Computed values

Compound; Case; Theory; Remark; Kinetic energy of the transmitted N [eV]; Share of its energy that the transmitted N keeps [%]
MoS2 monolayer; one impact of a neutral 25 eV N atom, incident along the normal, on a line that passes 1.44 Å from S at the top and 1.89 Å from S at the top, slab at 0 K; PBEsol molecular dynamics; "not checked against measurements; one trajectory, not a mean"; 20.54; 82.2